Simulation summary

rhombohedral ordered Ga0.5Al0.5P (R3m, no. 160)
functional: GFN1-xTB (tight binding)
volume: 21.9 Å³ per atom